{"compound": "monoclinic HfO₂ with a fluorinated (001) face carrying bridging fluorine at an areal density of 7.6 nm⁻²", "system": "Si atom (bonded to 3 H and Si; 2.1 Å above the adsorbate-free surface's top heavy atom) of intact adsorbed Si2H6, adsorbed at an areal density of 0.95/nm²", "method": "PBEsol ΔSCF on r2SCAN+rVV10 geometries", "remark": "not checked against measurements; one of several forms of this termination; the surface is metastable, as it has a lower form", "ΔE_B(Si 2p3/2) relative to Si coordinated by 3 H and one Si in Si₂H₆ gas [eV]": -0.38}
{"compound": "clean (100)-oriented TiN surface", "system": "Si atom (in SiH3; bonded to 3 H, and to N of the surface) of the adsorbed product of the step Si2H6 → SiH3* + SiH3*, adsorbed at an areal density of 0.86/nm²", "method": "RPBE ΔSCF on r2SCAN+rVV10 geometries", "remark": "not checked against measurements; the product may have lower forms", "work-function-corrected Si 2p3/2 BE shift (adsorbate-free surface Φ added) relative to Si bonded to 3 H and Si in gas-phase Si₂H₆ [eV]": -2.26}
{"compound": "clean (110)-oriented In₀.₅Ga₀.₅As surface", "system": "Si atom (bonded to 2 N and 2 C) of intact adsorbed SiMe2(NMe2)2, adsorbed at an areal density of 0.69/nm²", "method": "HSE06 ΔSCF on r2SCAN+rVV10 geometries", "remark": "not checked against measurements; the alloy is an ordered stand-in", "Si 2p3/2 binding energy shift with respect to Si bound to 2 N and 2 C in gas-phase bis(dimethylamino)dimethylsilane [eV]": 0.27}
{"compound": "Si(100)-2×1 surface saturated with H–Si–Si–NH₂ dimers, all oriented the same way within a row", "system": "Si atom (bonded to 4 Cl, and to N of the surface) of intact adsorbed SiCl4, adsorbed at an areal density of 0.85/nm²", "method": "PBEsol ΔSCF on r2SCAN+rVV10 geometries", "remark": "not checked against measurements; less sure, as electrons probably drifted into a level that the hole pulls down", "Si 2p3/2 XPS peak shift in binding energy, referenced to Si with 4 bonded Cl neighbours in SiCl₄ vapour [eV]": -2.71}
{"compound": "bare β-Si3N4(0001)", "system": "Si atom (in H2ISi; bonded to 2 H and I, and to N of the surface) of reacted SiH2I2 (split into H2ISi (on N and Si) and I (on Si)), coverage 0.67 per nm²", "method": "r2SCAN ΔSCF on r2SCAN+rVV10 geometries", "remark": "not checked against measurements; the surface is metastable, as it has a lower form; other products may be lower", "ΔBE(Si 2p3/2) vs. Si bonded to 2 H and 2 I in SiH₂I₂(g) [eV]": -0.76, "Si 2p3/2 core-level shift excluding final-state screening (vs. Si coordinated to 2 H and 2 I in SiH₂I₂ gas) [eV]": 0.26, "Si 2p3/2 final-state shift with respect to Si bonded to 2 H and 2 I in the free SiH₂I₂ molecule [eV]": -1.02}
{"compound": "OH-terminated α-cristobalite SiO₂(101) bearing 4.9 single Si–OH groups per square nanometer", "system": "Si atom (in C4H12NOSi; bonded to H, O and N, and to O of the surface) of the adsorbed product of the step O-SiH2(NHtBu)* + OH → O-SiH(NHtBu)(OH)* + H (earlier: SiH2(NHtBu)2 binds at O-H and loses NHtBu as tBuNH2), adsorbed at an areal density of 0.61/nm²", "method": "r2SCAN ΔSCF on r2SCAN+rVV10 geometries", "remark": "not checked against measurements; the product may have lower forms", "core-level Si 2p3/2 binding-energy shift (relative to Si bonded to 2 H and 2 N in gaseous SiH2(NHtBu)2) [eV]": 1.42, "initial-state part of the Si 2p3/2 shift (relative to Si bonded to 2 H and 2 N in gaseous SiH2(NHtBu)2) [eV]": 1.74, "final-state (screening) part of the Si 2p3/2 shift (relative to Si bonded to 2 H and 2 N in gaseous SiH2(NHtBu)2) [eV]": -0.32}
{"compound": "hydroxyl-terminated monoclinic ZrO₂ (1̄11) (terminal OH: 2.3 nm⁻², bridging OH: 2.3 nm⁻², H₂O: 2.3 nm⁻²)", "system": "Si atom (in SiH3; bonded to 3 H, and to O of the surface) of the adsorbed product of the step O-H* + SiH3(NiPr2) → O-SiH3* + HNiPr2, adsorbed at an areal density of 0.75/nm²", "method": "HSE06 ΔSCF on r2SCAN+rVV10 geometries", "remark": "not checked against measurements; the product may have lower forms", "Si 2p3/2 XPS chemical shift vs. the Si atom bonded to 3 H and N in the free SiH₃(NiPr₂) molecule [eV]": -0.32}
{"compound": "amorphous Al₂O₃ surface with OH at an areal density of 7.2 nm⁻²", "system": "Si atom (in a molecule with no bond to the surface; bonded to 3 H and N; one of 3 alike) of intact adsorbed trisilylamine, adsorbed at an areal density of 0.90/nm²", "method": "r2SCAN ΔSCF on r2SCAN+rVV10 geometries", "remark": "not checked against measurements; one small patch, and a learned potential made the glass; the surface is metastable, as it has a lower form", "Si 2p3/2 XPS chemical shift vs. the Si atom bonded to 3 H and N in the free SiH₃(NSi₂H₆) molecule [eV]": -1.31, "initial-state part of the Si 2p3/2 binding-energy shift relative to Si bonded to 3 H and N in gas-phase SiH₃(NSi₂H₆) [eV]": -0.33, "final-state part of the Si 2p3/2 binding-energy shift vs. Si bonded to 3 H and N in gas-phase SiH₃(NSi₂H₆) [eV]": -0.98}
{"compound": "pristine NiSi(010) in the Pnma setting with b as the smallest lattice parameter", "system": "Si atom (bonded to 4 O) of intact adsorbed Si(OEt)4, adsorbed at an areal density of 0.44/nm²", "method": "PBEsol ΔSCF on r2SCAN+rVV10 geometries", "remark": "not checked against measurements; the thin slab distorts; the surface is metastable, as it has a lower form", "core-level Si 2p3/2 binding-energy shift (relative to Si bonded to 4 O in gaseous Si(OEt)4, after adding the adsorbate-free surface's work function) [eV]": 0.99}
{"compound": "AlN(0001) surface with 3/4 of the topmost Al atoms terminated by OH and the remaining 1/4 by H₂O", "system": "Si atom (bonded to 4 Cl, and to O of the surface) of intact adsorbed SiCl4, adsorbed at an areal density of 1.00/nm²", "method": "r2SCAN ΔSCF on r2SCAN+rVV10 geometries", "remark": "not checked against measurements; the slab has an unscreened polarization field; the surface is metastable, as it has a lower form; partly dissociated, with a bond stretched by over 18%; a bond of the surface opens", "Si 2p3/2 XPS peak shift in binding energy, referenced to Si with 4 bonded Cl neighbours in SiCl₄ vapour [eV]": -2.20, "ΔBE_initial(Si 2p3/2) vs. Si bonded to 4 Cl in SiCl₄(g) [eV]": -1.06, "Si 2p3/2 final-state shift (screening part only) vs. Si bonded to 4 Cl in SiCl₄(g) [eV]": -1.14}
{"compound": "clean (110)-oriented InP surface", "system": "Si atom (in Cl2HSi; bonded to H and 2 Cl, and to P of the surface) of reacted SiHCl3 (split into Cl2HSi (on P) and Cl (on In)), adsorbed at an areal density of 0.68/nm²", "method": "HSE06 ΔSCF on r2SCAN+rVV10 geometries", "remark": "not checked against measurements; other products may be lower", "ΔE_b(Si 2p3/2) relative to the Si site with bonds to H and 3 Cl in an isolated SiHCl₃ molecule [eV]": -2.26}
{"compound": "bare (111)-oriented aluminum surface", "system": "Si atom (in SiH3; bonded to 3 H, and to Al of the surface) of the adsorbed product of the step SiH4 → SiH3* + H*, adsorbed at an areal density of 0.91/nm²", "method": "RPBE ΔSCF on r2SCAN+rVV10 geometries", "remark": "not checked against measurements; the product may have lower forms", "XPS chemical shift of Si 2p3/2 vs. Si bonded to 4 H in SiH₄(g) (adsorbate-free surface work function added) [eV]": -3.85}
{"compound": "bare W(110)", "system": "Si atom (bonded to 2 H, and to 3 W of the surface) of intact adsorbed Si2H6, coverage 0.88 per nm²", "method": "PBEsol ΔSCF on r2SCAN+rVV10 geometries", "remark": "not checked against measurements; partly dissociated, with a bond stretched by over 18%; at best metastable, as a reacted form is lower", "work-function-corrected Si 2p3/2 BE shift (adsorbate-free surface Φ added) relative to Si bonded to 3 H and Si in gas-phase Si₂H₆ [eV]": -1.71}
{"compound": "gaseous silicon tetrafluoride (SiF4)", "system": "Si atom (bonded to 4 F), molecule in isolation", "method": "all-electron r2SCAN ΔSCF on r2SCAN+rVV10 geometries", "Si 2p3/2 XPS peak shift in binding energy, referenced to Si with 4 bonded H neighbours in SiH₄ vapour [eV]": 4.35}
{"compound": "bare diamond(100), with symmetric dimers (2×1)", "system": "Si atom (in C2H6ClSi; bonded to 2 C and Cl, and to C of the surface) of reacted SiMe3Cl (split into C2H6ClSi (on C) and CH3 (on C)), coverage 0.99 per nm²", "method": "r2SCAN ΔSCF on r2SCAN+rVV10 geometries", "remark": "not checked against measurements; other products may be lower", "Si 2p3/2 BE shift referenced to Si attached to 3 C and one Cl in chlorotrimethylsilane vapor [eV]": -0.24, "initial-state component of the Si 2p3/2 core-level shift (CLS) with respect to Si bonded to 3 C and Cl in the free SiMe3Cl molecule [eV]": 1.33, "final-state (screening) part of the Si 2p3/2 shift relative to Si bonded to 3 C and Cl in gaseous SiMe3Cl [eV]": -1.57}
{"compound": "bare (111)-oriented copper surface", "system": "Si atom (in BrH2Si; bonded to 2 H and Br, and to 3 Cu of the surface) of reacted SiH2Br2 (split into BrH2Si (on Cu) and Br (on Cu)), adsorbed at an areal density of 1.14/nm²", "method": "RPBE ΔSCF on r2SCAN+rVV10 geometries", "remark": "not checked against measurements; other products may be lower", "E_B(Si 2p3/2) + Φ(adsorbate-free surface) − E_B(Si 2p3/2, Si bonded to 2 H and 2 Br in SiH₂Br₂ gas) [eV]": -3.49}
{"compound": "bare Ir(111)", "system": "Si atom (in SiH; bonded to H, and to 3 Ir of the surface) of the adsorbed product of the step SiH3* → SiH2* + H* (earlier: SiH4 dissociates at its bond to H), coverage 0.98 per nm²", "method": "RPBE ΔSCF on r2SCAN+rVV10 geometries", "remark": "not checked against measurements; one H had left the Si atom beforehand, which the equation doesn't show; the product may have lower forms", "XPS chemical shift of Si 2p3/2 vs. Si bonded to 4 H in SiH₄(g) (adsorbate-free surface work function added) [eV]": -2.11}
{"compound": "clean (101̄0)-oriented GaN surface", "system": "Si atom (in Cl2HSi; bonded to H and 2 Cl, and to N of the surface) of reacted SiHCl3 (split into Cl2HSi (on Ga and N) and Cl (on Ga)), adsorbed at an areal density of 1.01/nm²", "method": "r2SCAN ΔSCF on r2SCAN+rVV10 geometries", "remark": "not checked against measurements; other products may be lower", "ΔE_b(Si 2p3/2) relative to the Si site with bonds to H and 3 Cl in an isolated SiHCl₃ molecule [eV]": -2.03, "ΔE_IS(Si 2p3/2) relative to Si bonded to H and 3 Cl in gaseous SiHCl₃ [eV]": -0.46, "core-hole screening (final-state) term of the Si 2p3/2 shift relative to Si bonded to H and 3 Cl in gaseous SiHCl₃ [eV]": -1.57}
{"compound": "clean hexagonal La₂O₃(0001)", "system": "Si atom (in Cl4Si2; bonded to 2 Cl and Si, and to O of the surface; one of 2 alike) of reacted Si2Cl6 (split into Cl4Si2 (on La and O) and 2 × Cl (on La)), adsorbed at an areal density of 0.83/nm²", "method": "PBEsol ΔSCF on r2SCAN+rVV10 geometries", "remark": "not checked against measurements; other products may be lower; a little less sure, as it converged slowly", "ΔE_B(Si 2p3/2) relative to Si coordinated by 3 Cl and one Si in Si₂Cl₆ gas [eV]": -2.49}